r²SCAN run on FeCoNi2B4 (Pm), +1.5% uniaxial strain along [100] finished: longest distance from Co to its first shell of neighbours = 2.149 Å, mean transverse strain = -0.488 %
r²SCAN run on CoNi3Si8 (Cmmm) finished: longest distance from Co to its first shell of neighbours = 2.297 Å